Simulation summary

crystal	case	method	remark	result
clean C54-TiSi<sub>2</sub>(001)	surface Si atom (bonded to Si and Ti, and to 2 O of the adsorbate; 0.4 Å above the adsorbate-free surface's top heavy atom) beside reacted O2 (split into 2 × O (on Si and Ti)), coverage 0.64 per nm²	r2SCAN+rVV10	the thin slab distorts; the surface is metastable, as it has a lower form; other products may be lower	bond distance R(Si–Si) 2.59 Å; bonded Si–Ti distance 2.74 Å; shortest Si(surface)–O(adsorbate) bond length 1.67 Å; length of the longest silicon–oxygen bond to the adsorbed species 1.77 Å
Si(111), with one H on each top Si atom	surface Si atom (bonded to 2 Si, and to F and N of the adsorbate; 0.5 Å above the adsorbate-free surface's top heavy atom) beside reacted NF3 (split into F2N (on Si) and F (on Si)), coverage 0.87 per nm²	r2SCAN+rVV10	other products may be lower	bond distance R(Si–Si) 2.36 Å; Si–F bond length to the adsorbate 1.61 Å; Si–N bond length to the adsorbate 1.86 Å